Q: What does GGA-PBEsol give for orthorhombic IrLaLu5Te2 in Amm2?
A: The average volume per atom is 25 Å^3/atom.

Q: What does GGA-PBEsol give for HfV6Mn2 in C2/m (remark: without LO-TO splitting)?
A: The ω_max(Γ) is 309 cm^-1.

Task: estimate the HSE result for cubic BCu2Pd6 in Fm-3m (same cell size and shape as Pd6Ag2B).
Answer: calculated electronic band gap 0.0 eV

Q: What does PET-OMat-S (machine-learned potential) give for cubic CoNi3S4 in P-43m?
A: The longitudinal sound velocity v_l (polycrystalline) is 3.855 km/s, the aggregate shear-wave velocity V_S is 2.028 km/s and the θ_D from elastic constants is 263.4 K.